Calculated properties

Li2 Ra1 S4 Si1 (I-42m), neutral radium vacancy defect, 32-atom cell | DFT (PBEsol) (remark: doubtful) | net spin magnetisation per cell 0.293 μ_B | largest local magnetic moment (spin contribution) 0.021 μ_B
Cl6 Li1 Na2 Sc1 (R3), cadmium atom occupying a sodium lattice site (site 2 of 2), 1 in 6 | vdW-DF-cx | net spin magnetisation per cell 1 μ_B | largest local magnetic moment (spin contribution) 0.552 μ_B
CuAu-ordered copper indium sulfide (P-4m2), germanium atom occupying an indium lattice site, 1 in 8 | r2SCAN meta-GGA | net spin magnetisation per cell 0.926 μ_B | largest local magnetic moment (spin contribution) 0.130 μ_B
monoclinic tungsten(VI) oxide (P21/c), scandium atom occupying a tungsten lattice site (site 1 of 2), 1 in 8 | DFT (PBEsol) (remark: doubtful) | net spin magnetisation per cell 3 μ_B | largest local magnetic moment (spin contribution) 0.524 μ_B
w-BN (P63mc), Pt substituting for B, 1 in 24 | LMBJ | net spin magnetisation per cell 1 μ_B | largest local magnetic moment (spin contribution) 0.455 μ_B
Ag1 I2 Rb1 (I-4m2), neutral native silver interstitial, 36-atom cell | MGGAC (remark: doubtful: the moment doesn't fit the electron count, so bands are partly filled on this k-mesh) | net spin magnetisation per cell 0.810 μ_B | largest local magnetic moment (spin contribution) 0.226 μ_B
Mg3Nb6O11 (P-3m1), Zr substituting for Nb, 1 in 12 | HSE06 hybrid DFT (remark: doubtful) | net spin magnetisation per cell 0.500 μ_B | largest local magnetic moment (spin contribution) 0.088 μ_B
Ge1 Hf3 O8 (P2/m), neutral hafnium vacancy defect (site 2 of 2), 24-atom cell | HLE16 | net spin magnetisation per cell 4.001 μ_B | largest local magnetic moment (spin contribution) 0.744 μ_B
ordered Mg0.375Cd0.25Zn0.375S (Pm), gallium atom occupying a magnesium lattice site (site 3 of 3), 1 in 6 | DFT (PBEsol) (remark: doubtful: the moment doesn't fit the electron count, so bands are partly filled on this k-mesh) | net spin magnetisation per cell 0.556 μ_B | largest local magnetic moment (spin contribution) 0.125 μ_B
Cd3 Hg1 S6 Zn2 (P3m1), nitrogen atom occupying a sulfur lattice site (site 5 of 6), 1 in 18 | r2SCAN meta-GGA (remark: doubtful: the moment doesn't fit the electron count, so bands are partly filled on this k-mesh) | net spin magnetisation per cell 0.552 μ_B | largest local magnetic moment (spin contribution) 0.067 μ_B
ordered ZnS0.5Se0.5 (Pmc21), neutral zinc vacancy defect (site 1 of 4), 32-atom cell | r2SCAN+D4 (remark: doubtful: the moment doesn't fit the electron count, so bands are partly filled on this k-mesh) | net spin magnetisation per cell 1.362 μ_B | largest local magnetic moment (spin contribution) 0.224 μ_B
K4Ag2SbBi (Amm2), neutral Sb vacancy, 32-atom cell | optB88-vdW (remark: doubtful) | net spin magnetisation per cell 0.236 μ_B | largest local magnetic moment (spin contribution) 0.007 μ_B
Br6 Ca2 Pb1, sulfur atom occupying a bromine lattice site (next to 1 Ca and 2 Pb) in a sheet, 1 in 18 | r2SCAN+rVV10 | net spin magnetisation per cell 1 μ_B | largest local magnetic moment (spin contribution) 0.435 μ_B
hexagonal LaH3O3 (P63/m), neutral lanthanum vacancy defect, 28-atom cell | DFT (PBEsol) | net spin magnetisation per cell 3 μ_B | largest local magnetic moment (spin contribution) 0.155 μ_B
chromium(III) iodide, manganese atom occupying a chromium lattice site in a sheet, 1 in 8 | TPSS | net spin magnetisation per cell 25 μ_B | largest local magnetic moment (spin contribution) 3.900 μ_B
ordered Cs0.5Na2.5Bi (P3m1), neutral sodium-on-bismuth antisite (11-fold site), 32-atom cell | AM05 (remark: doubtful) | net spin magnetisation per cell 0.234 μ_B | largest local magnetic moment (spin contribution) 0.003 μ_B